Within r2SCAN+rVV10, TaCu2Al (space group P4/mmm) (on the lattice of TaRh2Al) (remark: doubtful) is found to have a mean Fermi speed of 6.371 10⁵ m/s.
Within HSE06, MgPt (space group P4/mmm) (remark: doubtful) is found to have a mean Fermi speed of 12.56 10⁵ m/s.
Au2SbTe (space group P-6m2) was studied in r2SCAN (remark: doubtful), where its mean Fermi speed equals 9.007 10⁵ m/s.
Within BEEF-vdW, Y2IrIn (space group P4/mmm) (remark: doubtful) is found to have a mean Fermi speed of 3.491 10⁵ m/s.
Within LDA, RbCoSe2 (space group I-4m2) (remark: doubtful) is found to have a mean Fermi speed of 3.089 10⁵ m/s.
Cu3Au-type Ni3Mn was studied in LDA (remark: doubtful), where its mean Fermi speed equals 2.006 10⁵ m/s.
Ti3In (space group Pm-3m) was studied in LDA (VWN) (remark: doubtful), where its mean Fermi speed equals 1.931 10⁵ m/s.
Sc2TeS (space group R3m) (+2% biaxial strain in the (11-20) plane) was studied in vdW-DF, where its mean Fermi speed equals 2.333 10⁵ m/s, its strain energy equals 8.146 meV/atom and its avg. in-plane stress (+ = tension) equals 2.828 GPa.
ZrAuGe2 (space group P4/mmm) was studied in HSE06, where its mean Fermi speed equals 8.199 10⁵ m/s.
Within r2SCAN, AuLi3 (space group Pm-3m) (remark: doubtful) is found to have a mean Fermi speed of 7.391 10⁵ m/s.
anti-CdI2-type tantalum hemicarbide (+0.8% biaxial strain in the (11-20) plane) was studied in r2SCAN+SOC (remark: doubtful), where its mean Fermi speed equals 3.720 10⁵ m/s.
Within r2SCAN, CoPd3 (space group P4/mmm) (remark: doubtful) is found to have a mean Fermi speed of 3.935 10⁵ m/s.
Within HISS+SOC, Li3Te (space group Pm-3m) (on the lattice of Ag3Te) (remark: doubtful) is found to have a mean Fermi speed of 8.122 10⁵ m/s.
B2 MnPd (space group Pm-3m) (+1% biaxial strain in the (110) plane) was studied in r2SCAN (remark: not the ground state; doubtful), where its mean Fermi speed equals 5.514 10⁵ m/s.
Within MS2, NiAs-type vanadium phosphide (space group P63/mmc) (started as NiAs type) (remark: doubtful) is found to have a mean Fermi speed of 2.311 10⁵ m/s.
Pd3Au (space group Cmmm) was studied in r2SCAN+SOC (remark: doubtful), where its mean Fermi speed equals 2.786 10⁵ m/s.
WTa (space group Fd-3m) was studied in HSE06 (remark: doubtful), where its mean Fermi speed equals 7.526 10⁵ m/s.
Pd3In (space group Pm-3m) was studied in HSE06 (remark: doubtful), where its mean Fermi speed equals 5.229 10⁵ m/s.
ScInGaAl (space group Pmmm) was studied in TM (remark: doubtful), where its mean Fermi speed equals 6.119 10⁵ m/s.
Within HSE06, ZrTiCuIn (space group P4mm) (remark: doubtful) is found to have a mean Fermi speed of 2.965 10⁵ m/s.
CaYGaSi (space group Amm2) was studied in r2SCAN (remark: doubtful), where its mean Fermi speed equals 2.824 10⁵ m/s.
SrLiCu2 (space group R-3m) was studied in PBEsol, where its mean Fermi speed equals 5.862 10⁵ m/s, its Hill-averaged shear modulus G_H equals 21.06 GPa, its Young's modulus (Voigt–Reuss–Hill average) equals 53.61 GPa, its second-order elastic constant C11 equals 78.37 GPa, its second-order elastic constant C12 equals 27.59 GPa and its second-order elastic constant C13 equals 17.90 GPa.
Within PBEsol, Ag3Cu (space group P4/mmm) (remark: doubtful) is found to have a mean Fermi speed of 10.16 10⁵ m/s.
ordered Si0.75Sn0.25 (space group Pm-3m) was studied in HSE06, where its mean Fermi speed equals 9.754 10⁵ m/s.